Q: What does PBEsol give for a neutral Cu vacancy in AuCu2GeTe4 (space group I-42m) (32-atom cell)?
A: The average DOS within approximately ±0.4 eV of the Fermi level is 0.483 states/eV per atom.